First-principles data

compound  space group  system  method  remark  surface energy [J/m^2]  experimental value
(11-20)-oriented delafossite copper indium oxide surface  -  d_slab = 5.0 Å  SevenNet-0 (machine-learned potential)  -  0.76  -
(10-10)-oriented ZnAl2 surface  P-3m1  d_slab = 9.7 Å  PW91  doubtful: it includes the strain energy of another functional's geometry  0.79  -
(100)-oriented ordered In0.5Ga0.5N surface  Pmn21  d_slab = 10.0 Å  RPBE  doubtful: it includes the strain energy of another functional's geometry  1.14  -
(11-20)-oriented ordered Ba0.5Sr0.5F2 surface  R-3m  d_slab = 8.6 Å  revPBE  doubtful: it includes the strain energy of another functional's geometry  0.34  -
fergusonite LaNbO4  C2/c  (010) surface, 5.7 Å film  DFT-PBEsol  -  0.98  -
(010)-oriented ordered AlP0.5Sb0.5 surface  Cm  d_slab = 6.2 Å  DFT (LDA)  doubtful: it includes the strain energy of another functional's geometry  0.88  -
wurtzite AlSb  P63mc  (11-20) surface, 6.5 Å film  DFT-PBEsol  -  0.60  -
Mo (molybdenum)  -  (111)-oriented surface, d_slab = 5.5 Å  spline MEAM (force field)  -  3.18  Mo (Im-3m): mean surface energy = 1.96 J/m² (solid-vapor, at the melting point)
(010)-oriented GeC5Si2 surface  Cm  d_slab = 7.5 Å  DFT (LDA)  doubtful: it includes the strain energy of another functional's geometry  2.64  -
rhombohedral Bi  R-3m  (0001) surface, 7.8 Å film  revPBE  doubtful: it includes the strain energy of another functional's geometry  0.04  Bi (phase not stated): mean surface energy = 0.521 J/m² (512 K, in vacuum or argon)
(111)-oriented CrAu3 surface  Pm-3m  d_slab = 9.3 Å  DFT-PBEsol  -  1.14  -
(001)-oriented HfVO4 surface  P21  d_slab = 14.9 Å  PET-OMat-S+D3(BJ) (machine-learned potential)  -  2.72  -
(110)-oriented zinc-blende mercury(II) selenide surface  -  d_slab = 13.0 Å  PET-OMAD-S (machine-learned potential)  -  0.17  -
(100)-oriented RuPb2 surface  P42/mnm  d_slab = 10.1 Å  PET-OMAD-S (machine-learned potential)  -  0.99  -
Ni2Si (dinickel silicide)  Pnma  (100)-oriented surface, d_slab = 9.8 Å  PET-OMAD-S (machine-learned potential)  -  2.05  -
NaLaO2 (sodium lanthanum oxide)  R-3m  (11-20)-oriented surface, d_slab = 7.2 Å  DFT-PBE  doubtful: it includes the strain energy of another functional's geometry  0.94  -
(110)-oriented TiNiCuZn surface  P4mm  d_slab = 6.5 Å  r2SCAN+rVV10  doubtful: it includes the strain energy of another functional's geometry  1.81  -
(11-20)-oriented NiZnSe2 surface  R-3m  d_slab = 5.4 Å  DFT (LDA)  doubtful: it includes the strain energy of another functional's geometry  0.87  -
(001)-oriented Mg6SiGe2 surface  Immm  d_slab = 6.7 Å  DFT-PBEsol  -  0.93  -
(111)-oriented antifluorite dilithium selenide surface  -  d_slab = 3.4 Å  PET-MAD-S 1.6 (machine-learned potential)  -  0.35  -
perovskite MgGeO3  Pnma  (001) surface, 7.4 Å film  DFT (LDA)  -  1.69  -
(11-20)-oriented TiNbAlC surface  P-6m2  d_slab = 6.1 Å  DFT-PBEsol  -  2.80  -
(100)-oriented Al3As2Bi surface  I-4m2  d_slab = 8.3 Å  DFT-PBEsol  -  0.61  -
(110)-oriented LiAgCl2 surface  P4/mmm  d_slab = 5.3 Å  RPBE  doubtful: it includes the strain energy of another functional's geometry  -0.09  -
(10-10)-oriented Bi2Se surface  P-3m1  d_slab = 3.6 Å  DFT-PBEsol  -  0.40  -
(11-20)-oriented HfMoN2 surface  P-6m2  d_slab = 8.9 Å  PET-OMAD-S (machine-learned potential)  -  1.66  -
SrZn2Sb2  P-3m1  (11-20) surface, 9.1 Å film  r2SCAN+D4  doubtful: it includes the strain energy of another functional's geometry  0.56  -
hcp Fe  P63/mmc  (10-10) surface, 8.5 Å film  PET-OMAD-S (machine-learned potential)  -  3.26  Fe (phase not stated): mean surface energy = 2.08 J/m² (at melting point)
(001)-oriented Ta2NbC3 surface  Immm  d_slab = 4.8 Å  DFT (LDA)  doubtful: it includes the strain energy of another functional's geometry  4.00  -
(010)-oriented SrSnS3 surface  Pnma  d_slab = 5.8 Å  DFT-PBEsol  -  0.55  -
KAlTi2O6  Amm2  (110) surface, 4.3 Å film  MACE-MPA-0 (machine-learned potential)  -  0.54  -
(010)-oriented ordered Ge0.5Si0.5O2 surface  Cmmm  d_slab = 9.2 Å  PET-MAD-S 1.6+D3(BJ) (machine-learned potential)  -  1.59  -